Computed values

According to PBE0-D3(BJ), gaseous GeMe3(OtBu) has a shortest Ge-C distance, centre to ligand of 1.937 angstrom, a r_max(Ge–C), central atom to ligand of 1.948 angstrom, a Ge-O bond length (central atom to ligand) of 1.789 angstrom, an IAO partial charge of the central Ge atom of 1.20 e and a Q_Bader of the central Ge of 1.83 e.

According to ωB97X-D3(BJ), gaseous GeMe3(CH2Ph) (name: (benzyl)trimethylgermane) has a shortest Ge–C bond length (central atom to ligand) of 1.951 angstrom, a center-to-ligand d_max(Ge–C) of 1.971 angstrom, a min ∠C-Ge-C of 109 deg and a widest angle at germanium between two Ge–C bonds of 110 deg.

According to ωB97X-D3(BJ), gaseous GeCp2⁻ (doublet, rearranged, anion of: bis(cyclopentadienyl)germanium) has a minimum Ge-C distance of 2.149 angstrom.

At the PBE0-D3(BJ) level, gaseous GeMe3(tBu) shows a shortest Ge-C distance, centre to ligand of 1.955 angstrom, a r_max(Ge–C), central atom to ligand of 1.983 angstrom, an IAO partial charge of the central Ge atom of 0.98 e and a Q_Bader of the central Ge of 1.58 e.

According to ωB97X-D3(BJ), gaseous GeMe3Et⁺ (doublet, cation of: ethyltrimethylgermane) has a shortest Ge–C bond length (central atom to ligand) of 1.923 angstrom, a center-to-ligand d_max(Ge–C) of 2.316 angstrom, a min ∠C-Ge-C of 98 deg and a widest angle at germanium between two Ge–C bonds of 118 deg.